alpha-Al2O3 (space group R-3c), Ta on Al's site, neutral, 2 unpaired electrons
functional: r2SCAN
interatomic separation r(Ta-O) for the 3 O atoms closest to Ta: 2.04 Å
Ta–O bond-stretching force constant (3 nearest O neighbours): 11.2 eV/Å²
distance from Ta to each of its 4th through 6th closest O neighbors: 2.13 Å
radial spring constant between tantalum and the 4th to 6th closest oxygen atoms: 9.4 eV/Å²